| Crystal | System | Functional | Remark | Molecular ΔE_ads (negative for binding) [eV] |
|---|---|---|---|---|
| clean TiN(100) | MoCl5 adsorbed on a full inhibitor layer of imidazole (bound by imidazole → C3H3N2* + ½ H2; 3.9 per nm²), less one molecule per cell,, supercell area of 1.78 nm² | optB88-vdW//r2SCAN+rVV10 | not checked against measurements; the inhibitors move aside, over an unknown barrier | -4.33 |
| amorphous HfO2 film surface with an areal OH density of 6.7/nm² | tricarbonyl(trimethylenemethane)ruthenium adsorbed on a full inhibitor layer of ethanol (bound by EtOH + OH* → C2H5O* + H2O; 5.9 per nm²), supercell area of 1.19 nm² | HSE06-D3(BJ)//r2SCAN+rVV10 | not checked against measurements; one patch of a glass that a learned potential made | -0.63 |
| bare W(110) | MoO2Cl2 adsorbed on a full inhibitor layer of butanethiol (bound by BuSH → C4H9S* + ½ H2; 6.1 per nm²), 1.48 nm² cell | optB88-vdW//r2SCAN+rVV10 | not checked against measurements; it binds more strongly between the inhibitors; the adsorbed precursor is ionized, so this holds only at about one per cell | -0.80 |
| amorphous SiO2 film surface with an areal OH density of 4.1/nm² | bis(hexafluoroacetylacetonato)copper adsorbed, supercell area of 2.90 nm² | HSE06-D3(BJ)//r2SCAN+rVV10 | not checked against measurements; one patch of a glass that a learned potential made; the slab has a lower form | -1.27 |